Simulation summary

- monoclinic Mo₃S₃Se₂Te in Cm, +1.5% equibiaxial strain in (001): rVV10 volume per atom 21.2 Å³/atom